Computed values

| Formula | Symmetry | Case | Method | Remark | Result |
|---|---|---|---|---|---|
| Rh (rhodium) | Fm$\bar{3}$m | interstitial-substitutional C-F pair, with F replacing Rh and displaced from the ideal lattice site,, supercell with 108 lattice sites | DFT (r2SCAN) | not checked against measurements; may include binding to the vacancy beside F | binding energy E$_b$ in the most energetically favorable arrangement identified (positive values indicate attraction) 0.438 eV |
| RuTi | Pm$\bar{3}$m | Ge$_\text{Ru}$ center | optB86b-vdW on r²SCAN geometries | not checked against measurements | solution energy of Ge relative to bulk Ge and bulk Ru 1.11 eV |
| rutile SnO2 | P42/mnm | Co on Sn's site, in its lowest form at each charge | hybrid DFT (HSE06) | the spin is unsure; the supercell may bias an open shell's anisotropy; not checked against measurements | biaxial strain coefficient of the formation energy ((001) plane, tensile strain positive) in charge state +1, Fermi energy at the valence-band maximum 146 meV/%; formation energy change per unit tensile strain under [100] uniaxial stress, q = +1, E$_F$ at the valence band maximum 30 meV/% |
| 4H-silicon carbide | P6$_3$mc | complex of Ge on the Si site and vanadium on the Si site, 4H polytype, charge 0, spin 1/2, on the hexagonal site of Si and the quasi-cubic site of Si, about Cs symmetry, nucleus: Si with 4 C at 1.86 to 1.90 Å, 3.15 Å from the atom with the most spin, mean of 2 alike | PBEsol on HSE06 geometries | the isotropic part lacks core polarization | isotropic hyperfine constant a(²⁹Si) -34.0 MHz; silicon-29 dipolar hyperfine coupling constant (A∥ − A$_{iso}$)/2 -1.73 MHz |
| tantalum at the coincidence-lattice interface of rhodium (111) with the (0001) face of β-phase Si$_3$N$_4$ | - | solute at the most open of the Rh sites, 1.56 nm² of interface per solute, matching 25:3 surface unit cells, rotated 30°, Si$_3$N$_4$ at 2% and 2% strain | DFT (r2SCAN) | not checked against measurements; an idealized interface, with no sites tried inside the Si3N4 | segregation energy ΔE$_{seg}$ from a bulk Rh substitutional site (negative if bound) 0.22 eV |
| clean GaN(10$\bar{1}$0) | - | Cl atom (bonded to Ga of the surface) of reacted Si2Cl6 (split into Cl4Si2 (on Ga and N) and 2 × Cl (on Ga)), adsorbate coverage of 1.01 per nm² | r²SCAN ΔSCF on r²SCAN+rVV10 geometries | not checked against measurements; other products may be lower | Cl 2p3/2 XPS chemical shift referenced to the Cl atom bonded to Si in the free Si$_2$Cl$_6$ molecule -3.65 eV; initial-state term of ΔE$_B$(Cl 2p3/2) relative to Cl attached to Si in Si$_2$Cl$_6$ gas -2.15 eV; core-hole screening part of the Cl 2p3/2 CLS relative to Cl bonded to Si in an isolated Si$_2$Cl$_6$ molecule -1.50 eV |
| reaction Ru(cymene)(chd)* + O* → Ru(chd)* + cyclo[C(CH(CH3)2)CHCHC(CH3)(O)CHCH]* on Ru(10-15) | - | chd: 1,3-cyclohexadiene, cymene: p-cymene | harmonic transition-state theory on r²SCAN+rVV10//rev-vdW-DF2 | the same calculation in rev-vdW-DF2 missed its lab check on barriers; an adsorbate's ring lies on the surface, and has nearly left its metal; the barrier may be far too high, as the path may not begin at the reactant's lowest pose | log10 of the forward rate constant in site⁻¹ s⁻¹ at 200 °C and unit coverages -19.7; log10 of the forward rate constant in site⁻¹ s⁻¹ at 300 °C and unit coverages -14.1; log10 of the forward rate constant in site⁻¹ s⁻¹ at 400 °C and unit coverages -10.1 |
| bare Ta(110) | - | reaction SiCl4 → SiCl3* + Cl* (dissociative adsorption), 1.23 nm² cell | RPBE//r²SCAN+rVV10 | not checked against measurements | E$_{ads}$ of the unreacted molecule (negative = bound) 0.64 eV |
| SiO2 on Si0.5Ge0.5(001) strained to Si | - | Si dangling bond (backed by two Si and one Ge, a model of the Pb1 centre) near the interface, 1.0 Å into the Si0.5Ge0.5 from interface 1, total charge 0, reaction: Si• + HF → Si-F + H | RPBE | one path at one site in one model; the released atom ends up bonded, not free; not checked against measurements | relative energy of the initial state (zero: separated neutral dangling bond and HF gas molecule) 0.12 eV; energy of the final state with respect to the neutral dangling bond plus free HF 0.47 eV |
| reaction Co(Me-amd)2(g) + 4 O2(g) → Co(s) + 4 CO2(g) + 4 HCN(g) + 7 H2(g) | - | Me-amd: N,N'-dimethylacetamidinate | RPBE//rev-vdW-DF2 | this method missed its lab check, putting depositions too far uphill | electronic energy of reaction -10.26 eV; reaction Gibbs energy at 200 °C with all gaseous species at partial pressures of 1 bar -17.93 eV; reaction Gibbs energy at 300 °C with all gaseous species at partial pressures of 1 bar -19.20 eV; reaction Gibbs energy at 400 °C with all gaseous species at partial pressures of 1 bar -20.48 eV |
| elementary step RuF₅* → RuF₄* + F* on the Al termination of RuAl(100) at 14.9 nm⁻² H precoverage | - | 1.07 nm² surface supercell | harmonic transition-state theory on rev-vdW-DF2 | this method missed its lab check on clean surfaces' barriers; the layer rearranges into a higher form than its reference, and a lower one may exist; any barrier to entering the layer is left out; may be too fast, as any rise to the separated fragments isn't counted | log10 of the reactive sticking coefficient at 300 °C, neglecting site blocking by the layer 0.0 |
| dissociation of adsorbed Si$_3$H$_8$ into adsorbed SiH$_3$SiH$_2$ and SiH$_3$ on Si-terminated NbSi$_2$(10$\bar{1}$2) with 6.5 preadsorbed Br atoms per nm² | - | in-plane cell area 1.53 nm² | harmonic transition-state theory on RPBE//rev-vdW-DF2 | the surface itself rearranges; the layer rearranges into a higher form than its reference, and a lower one may exist; only an estimate, as no saddle converged | log10 of the reactive sticking coefficient at 300 °C, neglecting site blocking by the layer -40.5 |
| clean Ge(001)-2×1 | - | band of the scissor of PH2 bonded to Ge (one mode per cell) at the reacting site after the step PH3(g) → PH2* + H* (at the two atoms of one dimer (bare Ge and bare Ge)), 2.6 nm² cell | DFT (PBEsol) | not checked against measurements; the product may have lower forms; rough, from few k-points | absolute IR intensity A per cell (E ∥ surface, both directions summed) 36 km/mol |
| α-cristobalite SiO2(101) with 4.9 single silanols per nm² | - | Cu atom (in CuH3N2; bonded to N, and to O of the surface) of the adsorbed product of the step O-Cu(hfac)* + N2H4 → O-Cu(NHNH2)* + Hhfac (earlier: Cu(hfac)2 binds at O-H and loses hfac as Hhfac), coverage 0.61 per nm² | r²SCAN ΔSCF on r²SCAN+rVV10 geometries | not checked against measurements; the product may have lower forms; less sure for a transition metal in a compound | core-level Cu 2p3/2 binding-energy shift (relative to Cu bonded to 2 O and 2 C in gaseous Cu(hfac)(vtms)) -0.52 eV; initial-state part of the Cu 2p3/2 shift (relative to Cu bonded to 2 O and 2 C in gaseous Cu(hfac)(vtms)) -0.43 eV; final-state (screening) part of the Cu 2p3/2 shift (relative to Cu bonded to 2 O and 2 C in gaseous Cu(hfac)(vtms)) -0.09 eV |
| the aqueous oxidation of the Si-Si bond of SiH(OH)2-SiH3 (a cluster model of silicon) by H2O2 with HF | - | 3 further explicit waters, etchant at 1 mol/L, its parts already together, multistep oxidation | LC-ωPBE-D3(BJ)/SMD//B3LYP-D4 | this method missed its lab check; the change with temperature is unreliable | log10 of the pseudo-first-order Eyring rate constant per bond in s⁻¹ at 80 °C and 1 mol/L preassociated etchant -4.7 |
| alpha-alumina | - | Ge$_\text{Al}$-Zr$_\text{Al}$ associate, charge -1, spin 1/2, about C3 symmetry, nucleus: O with 4 Al at 1.81 to 2.02 Å, 4.2 Å from the atom with the most spin, mean of 3 alike | hybrid DFT (HSE06) | - | isotropic part of the ¹⁷O hyperfine tensor -3.82 MHz; A$_{dip}$(¹⁷O) (A∥ = A$_{iso}$ + 2A_dip) -0.46 MHz; spin density integrated over the atom's Voronoi cell 0.003 electrons; integrated p spin density inside the atomic PAW sphere 0.002 electrons |
| oxidation by aqueous H$_2$O$_2$ of the Si–Si bond in silicon modeled as a SiF$_3$–SiH$_2$F cluster | - | extra explicit H2O: 3, etchant: 1 mol/L, reaction type: multistep oxidation | LC-ωPBE-D3(BJ)/SMD//B3LYP-D4 | this method missed its lab check | G$_{rel}$ of the product complex (25 °C, reference: infinitely separated reactants) -557.7 kJ/mol |
| gaseous HfOCl2 | - | name: dichlorooxohafnium | binary-encounter-Bethe (BEB) theory on G0W0 levels//ωB97X-D3(BJ) | not checked against measurements | total electron ionization cross section at 12 eV 0.0958 Å²; total electron ionization cross section at 15 eV 1.80 Å²; total electron ionization cross section at 20 eV 4.89 Å²; total electron ionization cross section at 30 eV 8.78 Å²; total electron ionization cross section at 50 eV 11.9 Å²; total electron ionization cross section at 70 eV 12.6 Å² |
| hydroxylated monoclinic HfO2(-111), with 2.3 terminal OH and 2.3 bridging OH per nm² | - | gain peak (mostly the umbrella of CH3 bonded to In) in the infrared difference spectrum (after less before, reacting groups only, field normal to the surface, 20 cm-1 line width) of the step O-H* + InMe3 → O-InMe2* + CH4, 1.3 nm² cell | r²SCAN+rVV10 | not checked against measurements; noisy force constants; the product may have lower forms | IR intensity increase ΔI per cell, as one line of the same peak height 1.2 km/mol |
| amorphous oxide with a metal composition of In:Ga:Zn = 5:1:3 | - | O atom (bonded to 2 In and 2 Zn; 3.23 Å from the defect) at interstitial H (charge -1; as H on metal; nearest metals In at 1.8 Å, In at 1.9 Å, Zn at 2.7 Å, Zn at 3.4 Å and In at 3.4 Å) | HSE06 on r²SCAN geometries | such values missed their lab check; a learned potential made the glass; usually not the lowest form at this charge; includes a lasting rearrangement of the glass; the sign means little, as η is near 1 | oxygen-17 quadrupolar coupling C_Q 2.43 MHz |
| otherwise H-covered Si(001)-2×1, with its top layer of Ge | - | reaction Ga(C2H5)2* → GaH(C2H5)* + C2H4(g) (β-hydride elimination; the group's β H atom goes to the Ga atom that bore the alkyl) at the two atoms of one dimer (Ge-Ga(C2H5)2 and Ge-H), in-plane supercell area of 2.36 nm² | r²SCAN+rVV10 | not checked against measurements | activation energy 1.30 eV; ΔE‡_rev (adsorbed products → TS) 0.43 eV; effective activation barrier E$_{eff}$ (maximum height of any state above any preceding state, desorption included) 1.48 eV |
| In3AlAs4 | P-43m | Ir on In's site, an ordered alloy, with the pure elements as reservoirs | rev-vdW-DF2 with HSE06 band edges | not checked against measurements | defect formation energy with E$_F$ halfway between the VBM and CBM 1.93 eV; most stable charge state with the Fermi level at midgap 1 e |
| Zr | P63/mmc | F migration by the interstitial mechanism, in the fastest direction, nearly isotropic | RPBE + harmonic transition-state theory on rescaled r²SCAN geometries and vibrations | not checked against measurements | log₁₀ D (D in m²/s) at 100 °C -20.7; log₁₀ D (D in m²/s) at 400 °C -14.3; log₁₀ D (D in m²/s) at 800 °C -11.3; activation energy for diffusion from the Arrhenius slope at 400 °C 1.07 eV; base-10 logarithm of the Arrhenius prefactor for diffusion in m²/s at 400 °C -6.3 |
| clean W(110) surface | - | band of the bend of CH bonded to two C and W (the 6th highest in wavenumber of 7 such; one mode per cell) at the reacting site after the step aniline → NHPh* + H* (aniline dissociates at a bond to H), in-plane cell area of 1.1 nm² | rev-vdW-DF2 | such values missed their lab check in r2SCAN+rVV10; the product may have lower forms | harmonic vibrational frequency 761 cm-1 |